Simulation summary

In experiments on unstrained KN3 (I4/mcm), the electronic permittivity is 2.3. tetragonal potassium azide (uniaxially strained by -2% along [100]) was studied in r²SCAN, where its lowest optical phonon frequency at Γ (imaginary shown as negative) equals 104.0 cm^-1, its ⟨ε∞⟩ equals 2.491 and its mean long-wavelength refractive index equals 1.578.
Within HSE, cubic double perovskite strontium aluminum tantalate (uniaxially strained by -1.2% along [001]) is found to have a density of 6.797 g/cm^3, an average nearest-neighbour interatomic distance of 2.078 Å, a shortest Al nearest-neighbour distance of 1.881 Å, a longest center-to-vertex distance in the Al coordination polyhedron of 1.925 Å and a mean lateral strain ε_lat of 0.339 %.
tetragonal ordered In0.25Ga0.25Al0.5N in P-42m (at 5 GPa) was studied in GGA-PBEsol, where its theoretical VBM–CBM gap equals 2.04 eV.
Zr2GaSb3 in P-4m2 was studied in SevenNet-0 (machine-learned potential) (remark: without LO-TO splitting), where its maximum zone-center phonon frequency (no LO-TO splitting) equals 170 cm^-1.
rhombohedral BiCa2SbO6 in R-3 was studied in MACE-MPA-0 (machine-learned potential), where its lowest optical phonon frequency at Γ (imaginary shown as negative) equals 114.0 cm^-1.
wolframite-type nickel(II) molybdate in P2/c (+2.4% strain along [100], no Poisson relaxation) was studied in HSE (remark: not the ground state), where its lowest optical phonon frequency at Γ (imaginary shown as negative) equals 90.87 cm^-1.
Within r²SCAN, orthorhombic Y2BaS2Se2 in Cccm (lattice fixed to that of BaIn2S2Se2) is found to have an average nearest-neighbour interatomic distance of 2.689 Å and a mean bond length between the Y site and its 4 nearest neighbours of 2.658 Å.
Within PET-OMAD-S (machine-learned potential), tetragonal RhAuMg2 in P4/mmm (remark: without LO-TO splitting) is found to have a maximum zone-center phonon frequency (no LO-TO splitting) of 314 cm^-1.